Calculated properties

We ran r2SCAN meta-GGA on K5InO4 in Pmmn and found that its 2p orbital population per O atom (occupied states) is 5.2 and its occupied O 2p band center relative to the valence band maximum is -0.55 eV.

When La3BiNTe in P21/m is calculated with r2SCAN+rVV10, the 5d orbital population per La atom (occupied states) is 1.8, the occupied La 5d band center relative to the Fermi level is -2.73 eV, the 4f orbital population per La atom (occupied states) is 0.2, the occupied La 4f band center relative to the Fermi level is -2.31 eV, the 6s orbital population per Bi atom (occupied states) is 1.6 and the occupied Bi 6s band center relative to the Fermi level is -10.71 eV.